We ran DFT-r2SCAN on NiPt8Cu2 [C2/m] and found that its Ni magnetic moment is 1.13 μ_B.
We ran r²SCAN+U on Ti$_4$LaSr$_3$O$_{12}$ [No. 38] and found that its Ti magnetic moment is 0.19 μ_B.
We ran DFT-r2SCAN on Co2Rh3 [C2/m] and found that its Co magnetic moment is 2.20 μ_B.
We ran DFT-r2SCAN on CoFeSi [No. 194] and found that its Fe magnetic moment is 2.69 μ_B, its Co magnetic moment is 0.79 μ_B and its Si magnetic moment is -0.07 μ_B.
When PdNi$_2$FeN [No. 123] is calculated with DFT-r2SCAN, the Fe magnetic moment is 2.88 μ_B, the Ni magnetic moment is 0.47 μ_B and the Pd magnetic moment is 0.35 μ_B.
We ran DFT-r2SCAN on VMn$_3$S$_8$ [No. 186] and found that its Mn magnetic moment is 3.11 μ_B and its V magnetic moment is 1.26 μ_B.
We ran DFT-r2SCAN on Rh$_3$FeMn$_2$ [No. 123] and found that its Mn magnetic moment is 3.80 μ_B and its Fe magnetic moment is 3.46 μ_B.
When Rh$_2$Y$_6$S [No. 14] is calculated with DFT-r2SCAN, the Rh magnetic moment is 0.05 μ_B.
We ran DFT-r2SCAN on Li2MnNpO6 [R3] and found that its Mn magnetic moment is 2.48 μ_B and its Np magnetic moment is 1.08 μ_B.
We ran DFT-r2SCAN on AgScY$_2$ [No. 123] and found that its Y magnetic moment is 0.26 μ_B and its Sc magnetic moment is 0.84 μ_B.
We ran DFT-r2SCAN on CuSc$_2$Ge [No. 11] and found that its Cu magnetic moment is 0.04 μ_B.
When MnCu$_2$BaBr$_8$ [No. 12] is calculated with r²SCAN+U+rVV10, the Cu magnetic moment is -0.47 μ_B and the Mn magnetic moment is 4.40 μ_B.
We ran DFT-r2SCAN on Ca3Ni2Zn2P4 [P-3m1] and found that its Ni magnetic moment is 0.21 μ_B.
When TaPuLa$_2$N$_5$ [No. 36] is calculated with DFT-r2SCAN, the Pu magnetic moment is 3.63 μ_B.
When NiCuAc$_2$O$_6$ [No. 225] is calculated with r²SCAN+U, the Cu magnetic moment is 0.82 μ_B, the Ni magnetic moment is -0.79 μ_B and the O magnetic moment is 0.16 μ_B.
We ran r²SCAN+rVV10 on FeCeCsSe$_3$ [No. 63] and found that its Ce magnetic moment is -0.84 μ_B and its Fe magnetic moment is 3.32 μ_B.
When TaMnNiO$_6$ [No. 102] is calculated with r²SCAN+U, the Ni magnetic moment is 1.17 μ_B and the Mn magnetic moment is 2.65 μ_B.
When PuNiSrS$_3$ [No. 63] is calculated with DFT-r2SCAN, the Ni magnetic moment is -0.69 μ_B and the Pu magnetic moment is 4.46 μ_B.
When NiCaBaF$_6$ [No. 163] is calculated with r²SCAN+U, the Ni magnetic moment is 1.76 μ_B.
When Ag3RuCl8 [C222] is calculated with r²SCAN+rVV10, the Ru magnetic moment is 1.15 μ_B.
When Y3AmS6 [P21/m] is calculated with DFT-r2SCAN, the Am magnetic moment is 5.93 μ_B.
When TaMnLi$_4$O$_6$ [No. 5] is calculated with r²SCAN+U, the Mn magnetic moment is 3.31 μ_B.
When CuPd$_{14}$Mn [No. 123] is calculated with DFT-r2SCAN, the Mn magnetic moment is 4.17 μ_B and the Cu magnetic moment is 0.04 μ_B.
We ran r²SCAN+rVV10 on PaHSeCl [No. 160] and found that its Pa magnetic moment is 0.73 μ_B and its Se magnetic moment is -0.04 μ_B.